r²SCAN+rVV10 predicts that the reaction Si-O + HF → Si-F + H-O of one molecule with one Si-O bond in densified amorphous SiO2 network (attack on Si bonded to 4 O, cleaving one typical 1.63 Å bond to O that bridges 2 Si at 131°) (remark: the glass is a bond-switching model; the highest of 2 saddles) has a ZPE correction to the barrier measured from the separated reactants (free gas and empty glass) of 0.00 eV. PBEsol ΔSCF on r²SCAN+rVV10 geometries gives a C atom (bonded to 3 H and Si, and to Ti of the surface; one of 2 alike) of intact adsorbed SiMe3(NHSiMe3) on bare TiSi2 (001) substrate (C54 phase) (θ = 0.64 nm⁻²) (remark: not checked against measurements; the thin slab distorts; the surface is metastable, as it has a lower form; a bond of the surface opens) a core-level C 1s binding-energy shift (relative to C bonded to 3 H and Si in gaseous SiMe3(NHSiMe3), after adding the adsorbate-free surface's work function) of -1.23 eV. r²SCAN+rVV10 predicts that a free-standing (001) film of 4 cation layers cut from polar orthorhombic (Pca21) HfO2 (polar axis c, with 2 H2O taken up on each face and 1 × (H⁺ taken off on the positive face and H⁺ added on the negative face) per 26 Å² cell) (remark: not checked against measurements) has a polar displacement at the film center normalized to the bulk value (along the bulk polar direction) of 107 %, a magnitude of the in-plane cation–anion polar displacement at the film center of 0.008 angstrom and an out-of-plane cation displacement relative to the anions at the slab centre (towards the positive face) of 0.308 angstrom. rev-vdW-DF2 predicts that the band of the symmetric C-H stretch of CH3 bonded to N (2 modes per cell) at the reacting site after the step O-H* + SiMe2(NMe2)2 → O-SiMe2(NMe2)* + HNMe2 on hydroxylated α-Al2O3(0001), with 15.3 bridging OH per nm² (1.4 nm² cell) (remark: not checked against measurements; the product may have lower forms) has an IIR per cell (E ⊥ surface) of 180 km/mol.